Calculated properties

Calculations on NbCoB in P-62m with r2SCAN meta-GGA yield a mass density of 8.19 g/cm3, a formation energy with respect to competing phases of 9 meV atom⁻¹, a cohesive energy (E_coh) of 6.34 eV per atom and a D(EF) of 0.34 per eV per atom. With r2SCAN+DMFT at 600 K with a fixed double counting, paramagnetic, we obtain for Nb5Ge3 in I4/mcm a PM-state E_gap (DMFT) of 0.0 eV, a DMFT mass renormalization of 1.09, a γ per formula unit (DMFT) of 9.0 mJ/(mol K²), a maximum DMFT instantaneous local moment √⟨m_z²⟩ of 1.71 μB and a largest dynamically screened local magnetic moment along a single axis in the paramagnetic phase (DMFT) of 0.09 μB. Measurements on it find a band gap of 0 eV (a metal, no gap).